Simulation summary

At the HSE06-D3(BJ)//r²SCAN+rVV10 level, the reaction BuPO3H2 → O2P(OH)Bu* + H* (by O-H scission; BuPO3H2 = butylphosphonic acid) on amorphous HfO2 with 6.7 OH per nm² (1.19 nm² cell) (remark: not checked against measurements; one patch of a glass that a learned potential made) shows an energy of the adsorbed products relative to the separated reactants of -2.43 eV.

According to ωB97M-V/SMD//B3LYP-D4, the first intermediate in the aqueous cleavage of the Si-N bond of Si(NH2)3-NH2 (a cluster model of silicon nitride) by water (3 further explicit waters, in pure water, associative path; at this point: adduct) has a WBI(Si–N_leaving) of 0.72, an intrinsic atomic orbital (IAO) charge on the Si center of 1.74 e, a q_IAO(leaving N) of -1.01 e and a Wiberg index of the Si–O bond just formed of 0.61.

At the detailed balance with unit sticking on r²SCAN+rVV10//rev-vdW-DF2 level, C6H6 adsorbed on the (110) facet of Mo5Si3 with Si as the terminating layer (remark: the same calculation in rev-vdW-DF2 missed its lab check on binding energies) shows a log10 k_des (s⁻¹) at 200 °C of 10.9, a log10 k_des (s⁻¹) at 300 °C of 12.0 and a log10 k_des (s⁻¹) at 400 °C of 12.8.

At the ωB97X-D3(BJ) level, gaseous TeMe(NHMe)⁺ (doublet, cation of: methyl(methylamido)tellurium) shows a q_Hirshfeld(Te) of 0.63 e, a Hirshfeld charge of the methyl ligand of 0.13 e, a Hirshfeld charge on the methylamido ligand of 0.24 e, a Hirshfeld spin population on the Te atom of 0.59, a net Hirshfeld spin population (α − β) on Me of 0.03 and a Hirshfeld spin population on the methylamido ligand of 0.38.

According to r²SCAN+rVV10//rev-vdW-DF2, the reaction Ir(Me-amd)(CO)2* + H* → Ir(CO)2* + HMe-amd* on Ir(111) (HMe-amd: N,N'-dimethylacetamidine, Me-amd: N,N'-dimethylacetamidinate) (remark: this method puts whole depositions too far uphill) has a reaction energy relative to isolated adsorbed species, without coadsorbate interactions of 0.00 eV.

At the optB88-vdW//rev-vdW-DF2 level, the reaction Ni(tmeda)Cl2* → NiCl2* + tmeda* on Si-terminated NiSi2(111) (tmeda: tetramethylethylenediamine) (remark: this method puts whole depositions too far uphill) shows a reaction energy relative to isolated adsorbed species, without coadsorbate interactions of -0.91 eV.

According to hybrid DFT (HSE06), polar orthorhombic (Pca21) ZrO2 with Y on 6.25% of the cation sites and Ta on 6.25% of the cation sites (stress-free, one Zr28Y2Ta2O64 SQS, monodomain, 1 = long axis, 3 = polarization direction with fluorite as the nonpolar reference) (remark: not checked against measurements) has a piezoelectric tensor component d33 of -1.7 pm/V, a piezoelectric tensor component d31 of -4.9 pm/V, a piezoelectric tensor component d32 of -2.3 pm/V, a piezoelectric tensor component d15 of -4.1 pm/V, a piezoelectric tensor component d24 of 7.6 pm/V and a d33,f (clamped film, along c) of -3.71 pm/V.

At the hybrid DFT (HSE06) level, defect complex V_O + 2 H near the heterointerface of an amorphous HfO2 film on amorphous InGaZnO4 (depth in a-HfO2 = 5.7 Å, relative to interface 1) (remark: one site in one model; the passivant doesn't stay bonded at the defect) shows a total spin magnetization in charge state +4 of 0.00 μ_B.

According to HSE06 on r²SCAN geometries, an In atom (neighbours O at 2.03, 2.07, 2.09 and 2.10 Å; nearest metal Zn at 3.23 Å; 2.64 Å from the defect) at interstitial H (charge +1; as a hydroxyl; nearest metals Zn at 2.5 Å, Zn at 2.6 Å, In at 2.6 Å, In at 2.6 Å and In at 2.8 Å) in amorphous In-Ga-Zn-O (In:Ga:Zn = 5:1:6) (remark: such values missed their lab check, which had only other elements; a learned potential made the glass) has a ¹¹⁵In quadrupolar coupling constant C_Q of -151 MHz and an EFG tensor asymmetry of 0.64.

At the ωB97M-V//ωB97X-D3(BJ) level, the reactant complex of the gas-phase reaction Ru(C2H5)Cp(CO)2 + Si(O)(OSiH3)3 → Ru(CH3CH)Cp(CO)2 + Si(OH)(OSiH3)3 (doublet; second reactant: a molecular model of a non-bridging oxygen, which is an Si-O radical; surface modeled: silica) (remark: not checked against measurements) shows a relative enthalpy ΔH at 298 K (isolated reactants taken as zero) of -106.7 kJ mol⁻¹.

At the HSE06 on r²SCAN geometries level, tungsten diffusion by exchange with a vacancy in divanadium nitride (V2N) in No. 162 (substituting for V, as a complex with a vacant V site) (remark: not checked against measurements; a lower path may be missing; a hybrid on so coarse a k-mesh is unreliable in a metal; activation energies built on it missed their lab check) shows a 3D migration barrier of 1.53 eV.

At the B2GP-PLYP-D3(BJ)//ωB97X-D3(BJ) level, the gas-phase dissociative electron attachment e⁻ + GeMe3(CH2Ph) → GeMe3 + CH2Ph⁻ (remark: not checked against measurements) shows an E_th (thermochemical, 0 K) of 2.18 eV.

At the r²SCAN ΔSCF on r²SCAN+rVV10 geometries level, a surface Al atom (bonded to 3 N and H; 0.1 Å below the adsorbate-free surface's top heavy atom) beside reacted SiHMe3 (split into C2H7Si (on Al and N) and CH3 (on Al)) on clean (10-10) surface of AlN (adsorbed at a surface density of 1.08 × 10¹⁴ per cm²) (remark: its lab check passed, but had no case like this; its calibration, in a metal, may not carry over; other products may be lower) shows an Al 2p3/2 core-electron binding energy (CEBE) from the adsorbate-free substrate's vacuum level on a scale anchored to one measured line of 77.92 eV.

At the transition-state theory on PBEsol with r²SCAN+rVV10's prefactor level, one adsorbed Mo atom at a step along the close-packed direction of Mo(110) with an alternating Mo–Sn edge (remark: the same calculation in r2SCAN+rVV10 missed its lab check on barriers; the adatom is metastable, as it's lower once it enters or rearranges the surface; the added element's arrangement is assumed) shows a rate constant k(25 °C) per path for hops along the step's lower edge of 0.019 s⁻¹, a rate constant k(100 °C) per path for hops along the step's lower edge of 12 s⁻¹, a rate constant k(250 °C) per path for hops along the step's lower edge of 20000 s⁻¹ and a rate constant k(400 °C) per path for hops along the step's lower edge of 1.2e+06 s⁻¹.

According to DFT (LDA), antipolar orthorhombic ZrO2 (space group Pbca) in which scandium substitutes for 12.5% of the cations and fluorine for 6.25% of the anions (relaxed lattice parameters and positions (zero stress), one Zr28Sc4O60F4 SQS, no configurational averaging) (remark: not checked against measurements) has an energy difference from the polar Pca2_1 phase, E − E(Pca2_1) of -10.8 meV per formula unit.

At the DFT (r2SCAN) level, an O atom (bonded to 1 In, 1 Ga and 2 Zn; 2.34 Å from the defect) at interstitial H (charge -1; as H on metal; nearest metals Zn at 1.6 Å, Zn at 1.8 Å, Ga at 2.6 Å, Zn at 2.7 Å and In at 3.2 Å) in amorphous InGaZnO4 (remark: such values missed their lab check; a learned potential made the glass; usually not the lowest form at this charge) shows a ¹⁷O quadrupole coupling constant (C_Q) of -3.00 MHz and an EFG tensor asymmetry of 0.37.